Computed values

Q: What does vdW-DF3-opt2 give for cubic GaN?
A: The energy relative to the wurtzite structure is 3.19 meV/atom.